First-principles data

optB88-vdW predicts that Hf4Te3Se (C2) (remark: doubtful: it includes the strain energy of another functional's geometry) has a formation energy referenced to the I41md phases of HfSe and HfTe of 35.31 meV/atom.